Simulation summary

DFT-PBEsol predicts that tetragonal Li2RbF3 [I4/mmm, No. 139] has a wavenumber of the lowest-lying optical phonon at the Brillouin zone centre (negative if imaginary) of 96.12 cm⁻¹, a one-third of the trace of the high-frequency dielectric tensor of 2.194, a mean long-wavelength refractive index of 1.481 and a birefringence (ne − no) of 0.001. HSE06+D3 predicts that trigonal Bi2STeI2 [P3m1, No. 156] has a wavenumber of the lowest-lying optical phonon at the Brillouin zone centre (negative if imaginary) of 15.34 cm⁻¹. DFT-PBEsol predicts that GaBP2 [P3m1] has a wavenumber of the lowest-lying optical phonon at the Brillouin zone centre (negative if imaginary) of 67.48 cm⁻¹. DFT-PBEsol predicts that orthorhombic ordered Mg0.5Hg0.5Te [Pmn21, No. 31] (P = 2 GPa) has a wavenumber of the lowest-lying optical phonon at the Brillouin zone centre (negative if imaginary) of 16.77 cm⁻¹. DFT-PBEsol gives orthorhombic TlLiNa2I4 [Cmmm, No. 65] (biaxial ε∥ = +1%, (010) plane) a wavenumber of the lowest-lying optical phonon at the Brillouin zone centre (negative if imaginary) of 31.41 cm⁻¹, a one-third of the trace of the high-frequency dielectric tensor of 4.380 and a mean long-wavelength refractive index of 2.093. DFT (r2SCAN) predicts that trigonal ordered Sc0.5Al0.5N [P3m1, No. 156] (P = 2.5 GPa) has a wavenumber of the lowest-lying optical phonon at the Brillouin zone centre (negative if imaginary) of 212.7 cm⁻¹, an average κL at 300 K of 75.74 W m⁻¹ K⁻¹, a κL perpendicular to c at 300 K of 82.93 W m⁻¹ K⁻¹, a lattice thermal conductivity in the c direction at 300 K of 61.36 W m⁻¹ K⁻¹ and an average lattice thermal conductivity of the isotopically pure crystal at 300 K of 75.78 W m⁻¹ K⁻¹. DFT (LDA) gives Ga5P4As [I-4m2] a wavenumber of the lowest-lying optical phonon at the Brillouin zone centre (negative if imaginary) of 70.06 cm⁻¹. MACE-MPA-0 (machine-learned potential) gives cubic InPd3 [Pm-3m, No. 221] (biaxial ε∥ = -0.75%, (111) plane) a wavenumber of the lowest-lying optical phonon at the Brillouin zone centre (negative if imaginary) of 102.6 cm⁻¹. hybrid DFT (HSE06) predicts that tetragonal InTa3 [P4/mmm, No. 123] (biaxial ε∥ = +1.2%, (100) plane) has a wavenumber of the lowest-lying optical phonon at the Brillouin zone centre (negative if imaginary) of 107.5 cm⁻¹. LDA+SOC gives tetragonal silver cadmium iodide [I-42m, No. 121] a wavenumber of the lowest-lying optical phonon at the Brillouin zone centre (negative if imaginary) of 35.53 cm⁻¹. DFT (r2SCAN) gives Ca2MgPAs [Cmc21] a wavenumber of the lowest-lying optical phonon at the Brillouin zone centre (negative if imaginary) of 100.0 cm⁻¹, a one-third of the trace of the high-frequency dielectric tensor of 7.419 and a mean long-wavelength refractive index of 2.724. DFT (LDA) predicts that orthorhombic CdZn2Te3 [Cmc21, No. 36] has a wavenumber of the lowest-lying optical phonon at the Brillouin zone centre (negative if imaginary) of 31.81 cm⁻¹.